DFT results

trigonal ordered Hg0.25Zn0.75S in P3m1, +2% (0001) biaxial strain
functional: GW (G₀W₀@r2SCAN)
calculated energy gap: 1.9 eV

Ru3Ni2Co2 in R-3m, on the lattice of Ru3Rh2Co2
functional: r2SCAN meta-GGA
calculated energy gap: 0.0 eV